Computed values

Formula; System; Theory; Remark; Binding energy (positive if bound) relative to interstitial F 6.3 Å into the amorphous InGaZnO4 (Fermi level at the VBM of amorphous InGaZnO4) [eV]; Binding energy (positive if bound) relative to interstitial F 6.3 Å into the amorphous InGaZnO4 (Fermi level at mid-gap of amorphous InGaZnO4) [eV]
near-interfacial V_O defect with one F atom added, a-Al2O3 on a-InGaZnO4; within non-crystalline InGaZnO4, 0.2 Å from interface no. 1; r2SCAN meta-GGA; "one site in one model; a lower structure may be missing; not checked against measurements"; 0.87; 1.65